We ran r²SCAN on a Ga atom (bonded to 5 O; 3.71 Å from the defect) at interstitial H (charge -1; as H on metal; nearest metals Ga at 1.7 Å, In at 1.8 Å, Ga at 2.3 Å, In at 2.8 Å and Ga at 3.6 Å) in a-In-Ga-O (cation ratio In:Ga = 1:5) (remark: not checked against measurements; a learned potential made the glass; usually not the lowest form at this charge; without the cell's charged background, about 0.2 eV higher per unit of positive charge; with the core hole its sign may differ) and found that its Ga 1s binding energy shift in the initial-state approximation, relative to the Ga mean in the pristine film is 0.57 eV and its Ga 1s binding energy shift in the initial-state approximation, relative to the same atom without the defect is -0.20 eV.

When a Ga atom (bonded to 5 O; 3.94 Å from the defect) at an O vacancy holding one H (charge -1; as H on metal; the missing O was bonded to 2 Ga and 1 Zn; nearest metals Zn at 1.6 Å, Ga at 1.7 Å, Ga at 1.9 Å, Ga at 3.2 Å and Ga at 3.2 Å) in amorphous InGaZnO_x (In/Ga/Zn molar ratio 1/4/1) is calculated with r²SCAN (remark: not checked against measurements; a learned potential made the glass; metals trap two of the electrons, and in HSE06 such forms are almost never as stable as charge +1; without the cell's charged background, about 0.2 eV higher per unit of positive charge; with the core hole its sign may differ), the Ga 1s binding energy shift in the initial-state approximation, relative to the Ga mean in the pristine film is -0.66 eV and the Ga 1s binding energy shift in the initial-state approximation, relative to the same atom without the defect is 0.03 eV.

We ran r²SCAN on a Ga atom (bonded to 4 O; 2.93 Å from the defect) at an O vacancy (charge +2; the missing O was bonded to 2 Ga and 1 Zn; nearest metals Ga at 2.1 Å, Ga at 2.5 Å, Zn at 2.6 Å, Ga at 2.9 Å and Ga at 3.3 Å) in a-Ga-Zn-O (cation ratio Ga:Zn = 5:1) (remark: not checked against measurements; a learned potential made the glass; includes a lasting rearrangement of the glass; without the cell's charged background, about 0.2 eV higher per unit of positive charge; with the core hole its sign may differ) and found that its Ga 1s binding energy shift in the initial-state approximation, relative to the Ga mean in the pristine film is -0.13 eV and its Ga 1s binding energy shift in the initial-state approximation, relative to the same atom without the defect is -0.20 eV.

When a Ga atom (bonded to 4 O; 2.85 Å from the defect) at interstitial H (charge -1; as a hydroxyl; nearest metals Ga at 2.4 Å, Ga at 2.4 Å, Ga at 2.6 Å, Ga at 2.9 Å and Ga at 3.0 Å) in a-Ga-Zn-O (cation ratio Ga:Zn = 2:1) is calculated with r²SCAN (remark: not checked against measurements; a learned potential made the glass; metals trap two of the electrons; includes a lasting rearrangement of the glass; without the cell's charged background, about 0.2 eV higher per unit of positive charge; with the core hole its sign may differ), the Ga 1s binding energy shift in the initial-state approximation, relative to the Ga mean in the pristine film is 0.33 eV and the Ga 1s binding energy shift in the initial-state approximation, relative to the same atom without the defect is -0.29 eV.